DFT results

Calculations on MnNbAl [P6$_3$/mmc] with r²SCAN yield a degree of spin polarisation around E$_F$ of 2.85 % and a largest on-site spin moment of 3.457 μ_B. Calculations on Mn$_2$Ga$_2$S$_5$ [P$\bar{3}$m1] with rVV10 (remark: not the ground state) yield a degree of spin polarisation around E$_F$ of 16.25 % and a largest on-site spin moment of 4.187 μ_B. Calculations on CoPdAs [F$\bar{4}$3m] (on the lattice of RuPdAs) with HSE06 yield a degree of spin polarisation around E$_F$ of -8.07 % and a largest on-site spin moment of 1.848 μ_B. Calculations on NbReSe$_2$Te$_2$ [P3m1] with r2SCAN+rVV10 yield a degree of spin polarisation around E$_F$ of -12.05 %. Calculations on Ag3PdNi [P2/m] (at 8 GPa) with HSE06 (remark: doubtful) yield a degree of spin polarisation around E$_F$ of 0.21 % and a largest on-site spin moment of 0.995 μ_B. With PBEsol, we obtain for InFeNAs [R3m] (remark: doubtful) a degree of spin polarisation around E$_F$ of -20.95 %. Calculations on FeIr$_7$ [Fm$\bar{3}$m] with PBEsol (remark: not the ground state) yield a degree of spin polarisation around E$_F$ of 26.01 %, a G$_{Hill}$ of 212.5 GPa, a Young's modulus E in the Hill approximation of 527.2 GPa, an elastic constant C$_{11}$ of 554.9 GPa, an elastic constant C$_{12}$ of 230.1 GPa and an elastic constant C$_{44}$ of 254.4 GPa. Calculations on PrNiO3 [R-3c] with PBEsol+U yield a degree of spin polarisation around E$_F$ of 100 %. With HSE06, we obtain for Mn$_2$CoSn [F$\bar{4}$3m] (+1% biaxial strain in the (111) plane) (remark: doubtful: the run may have ended in a false, metastable or unconverged electronic or spin state) a degree of spin polarisation around E$_F$ of -41.53 % and a largest on-site spin moment of 4.049 μ_B. Calculations on Ti$_3$Cu [Fm$\bar{3}$m] (on the lattice of Ti3Ir) with HSE06 yield a degree of spin polarisation around E$_F$ of -22.85 % and a largest on-site spin moment of 1.700 μ_B. Calculations on CeZn$_2$GaAl [Imm2] with PBEsol yield a degree of spin polarisation around E$_F$ of 79.04 % and a largest on-site spin moment of 0.637 μ_B. With r²SCAN, we obtain for ZrTaFe$_2$ [P4/mmm] (remark: doubtful) a degree of spin polarisation around E$_F$ of 15.23 %. Calculations on CaCo$_3$SnGe [P$\bar{6}$m2] (on the lattice of CaRh3SnGe) with PBEsol (remark: doubtful) yield a degree of spin polarisation around E$_F$ of -42.43 %. Calculations on Sc$_2$TiIn$_3$ [P4/mmm] with PBEsol yield a degree of spin polarisation around E$_F$ of 14.35 %. With r2SCAN+rVV10, we obtain for Mg$_3$Sc$_4$Ir [P4/mmm] a degree of spin polarisation around E$_F$ of 8.37 %. Calculations on ScCo$_4$Au [F$\bar{4}$3m] with r²SCAN yield a degree of spin polarisation around E$_F$ of -67.01 % and a largest on-site spin moment of 1.855 μ_B. Calculations on Re2SSeTe2 [P3m1] with mTASK (remark: doubtful) yield a degree of spin polarisation around E$_F$ of 74.64 %. Calculations on CoIrNi$_2$Cu$_8$ [I4/mmm] with r²SCAN (remark: doubtful) yield a degree of spin polarisation around E$_F$ of -21.89 %. With SCAN+rVV10, we obtain for LaTi$_2$SnC [P4/mmm] a degree of spin polarisation around E$_F$ of 38.22 % and a largest on-site spin moment of 0.903 μ_B. Calculations on CdCo$_3$Ge$_2$ [P6/mmm] with HSE06 (remark: doubtful) yield a degree of spin polarisation around E$_F$ of -9.42 %. Calculations on chromium disulfide (CrS$_2$) [Pa$\bar{3}$] with r²SCAN (remark: doubtful) yield a degree of spin polarisation around E$_F$ of 21.44 %. Calculations on Y3Co2Ga [P4/mmm] with HSE06 (remark: doubtful) yield a degree of spin polarisation around E$_F$ of 11.60 %. Calculations on CoSc$_3$N [Pm$\bar{3}$m] with r²SCAN yield a degree of spin polarisation around E$_F$ of 32.37 % and a largest on-site spin moment of 1.831 μ_B. Calculations on Au$_2$CrO$_2$ [P$\bar{3}$m1] (-1% biaxial strain in the (0001) plane) with LDA yield a degree of spin polarisation around E$_F$ of 85.18 % and a largest on-site spin moment of 2.470 μ_B. With BEEF-vdW, we obtain for MoNi$_4$ [R$\bar{3}$m] a degree of spin polarisation around E$_F$ of -56.50 % and a largest on-site spin moment of 0.608 μ_B.